Simulation summary

Na2H6SeSO10 (P1); GGA-PBEsol; formation energy per atom -1.29 eV per atom
Ca2MgPdZn (Imm2); PET-MAD-S 1.6 (machine-learned potential); formation energy per atom -0.45 eV per atom
HfCoNiSi$_{2}$ (I$\bar{4}$m2); LDA (remark: doubtful: it includes the strain energy of another functional's geometry); formation energy per atom -0.83 eV per atom
HfTi3 (P4/mmm); r2SCAN+SOC (remark: doubtful: it includes the strain energy of another functional's geometry); formation energy per atom 0.10 eV per atom
ZrVCo$_{2}$Si$_{2}$ (Pmn2$_{1}$); LDA (remark: doubtful: it includes the strain energy of another functional's geometry); formation energy per atom -0.69 eV per atom
HfZr3Sn4Te16, sheet; GGA-PBEsol (remark: doubtful: it includes the strain energy of another functional's geometry); formation energy per atom -0.39 eV per atom
Tl$_{2}$CO (P3m1); LDA (remark: doubtful: it includes the strain energy of another functional's geometry); formation energy per atom 0.50 eV per atom
CoNiGeSi (P2$_{1}$); LDA (remark: doubtful: it includes the strain energy of another functional's geometry); formation energy per atom -0.34 eV per atom